DFT results

Q: What does r²SCAN+rVV10 give for Ta(NtBu)(NEt2)3 adsorbed on bare monoclinic HfO2(-111) (coverage 0.57 per nm², intact)?
A: The shortest bond from adsorbate N to surface Hf is 2.35 Å, the shortest bond from adsorbate Ta to surface O is 2.20 Å, the largest change in Ta-N bond length on adsorption is 0.229 Å, the largest change in C-N bond length on adsorption is 0.031 Å and the largest change in C-H bond length on adsorption is -0.015 Å.